Calculated properties

- first intermediate in the cleavage of the Si–O bond of the SiO2 cluster model Si(OH)F2-OSiH3 by HF in aqueous solution, 2 further explicit waters, etchant at 1 mol/L, associative path; at this point: adduct: B3LYP-D4/C-PCM Si-O distance (bond to the leaving group) 1.650 Å
- intermediate for Si-O bond breaking in Si(OSiH3)2(OH)-OH, a molecular cluster model of SiO2, under acid hydrolysis by H3O⁺ in water, 3 further explicit waters, etchant at 1 mol/L, associative path; at this point: adduct: B3LYP-D4/C-PCM Si-O distance (bond to the leaving group) 1.948 Å
- first saddle point along the reaction coordinate for Si–O cleavage by OH⁻ in water (SiO2 modeled as a Si(OH)F2-OSiH3 cluster), 4 further explicit waters, etchant at 1 mol/L, associative path; at this point: Si-O forms and H transfer: B3LYP-D4/C-PCM Si-O distance (bond to the leaving group) 1.661 Å, magnitude of the imaginary frequency 758 cm-1, Si-O distance (forming bond) 1.985 Å, angle between the forming bond and the bond to the leaving group 84 degrees
- the second intermediate in the aqueous cleavage of the Si-O bond of SiF3-OSiH3 (a cluster model of SiO2) by HF, 6 further explicit waters, etchant at 1 mol/L, associative path; at this point: adduct: B3LYP-D4/C-PCM Si-O distance (bond to the leaving group) 1.786 Å